First-principles data

rev-vdW-DF2 gives NH3 adsorbed on Mo(110) precovered with 1.7 (CH3)3CN per nm² (1.75 nm² cell) a d_min(N–Mo), adsorbate N to surface Mo of 2.30 Å and a longest N–H bond in the adsorbed species of 1.03 Å.
r2SCAN+rVV10 gives the NH2/β-Mo2N(001) adsorption system, bare surface (adsorbed as the whole molecule, 0.69 per square nanometre) (remark: the surface is metastable, as it has a lower form) a d_min(N_ads-Mo_surf) of 2.20 Å and a largest Δr(N–H) upon adsorption of -0.012 Å.